Calculated properties

[r²SCAN] zincite (zinc monoxide), interstitial Au atom: distance from the Au atom to its nearest neighbour, O (charge +1) = 2.00 Å
[HSE06] hafnium zirconate (P2₁), Au substitutional on Zr, an ordered alloy: distance from the Au atom to its nearest neighbour, O (charge -2) = 2.07 Å, displacement of the Au atom from the lattice site (charge -2) = 0.27 Å, distance from the Au atom to its nearest neighbour, O (charge -3) = 2.07 Å, displacement of the Au atom from the lattice site (charge -3) = 1.05 Å
[DD-RSH-CAM] IGZO (R3m), Au substitutional on Zn: distance from the Au atom to its nearest neighbour, O (charge -1) = 1.97 Å, displacement of the Au atom from the lattice site (charge -1) = 0.85 Å
[DD-RSH-CAM] monoclinic ZrO2 (P21/c), interstitial Au (remark: this charge state isn't settled): distance from the Au atom to its nearest neighbour, O (charge -2) = 2.23 Å, distance from the Au atom to its nearest neighbour, O (charge -3) = 2.29 Å
[r²SCAN] tetragonal hafnium(IV) oxide, Au substitutional on Hf (remark: this charge state isn't settled): distance from the Au atom to its nearest neighbour, O (charge +3) = 1.93 Å, displacement of the Au atom from the lattice site (charge +3) = 0.28 Å, distance from the Au atom to its nearest neighbour, O (charge +1) = 1.98 Å, displacement of the Au atom from the lattice site (charge +1) = 0.48 Å, distance from the Au atom to its nearest neighbour, O (charge -1) = 1.99 Å, displacement of the Au atom from the lattice site (charge -1) = 0.42 Å
[HSE06] rutile TiO2 (P42/mnm), interstitial Au (remark: this charge state isn't settled): distance from the Au atom to its nearest neighbour, O (charge +5) = 1.93 Å, distance from the Au atom to its nearest neighbour, O (charge +3) = 1.93 Å, distance from the Au atom to its nearest neighbour, O (charge +1) = 1.97 Å
[HSE06] rhombohedral lanthanum aluminium oxide, Au substitutional on Al (remark: this charge state isn't settled): distance from the Au atom to its nearest neighbour, O (charge -2) = 1.96 Å, displacement of the Au atom from the lattice site (charge -2) = 0.86 Å
[HSE06] cubic Y2O3 (Ia-3), Au on Y's site, on the 24d site with 6 O neighbours at a mean 2.28 Å (remark: this charge state isn't settled): distance from the Au atom to its nearest neighbour, O (charge +3) = 2.00 Å, displacement of the Au atom from the lattice site (charge +3) = 0.82 Å